DFT results

Calculations on Cu2IBr in P-4m2 with DFT-r2SCAN (remark: doubtful: it includes the strain energy of another functional's geometry) yield an energy relative to the composition-weighted average of CuBr and CuI in their F-43m forms of 7.621 meV/atom.
With DFT-HSE06, we obtain for Cu4I3Br in P-43m (remark: doubtful: it includes the strain energy of another functional's geometry) an energy relative to the composition-weighted average of CuBr and CuI in their F-43m forms of 5.279 meV/atom.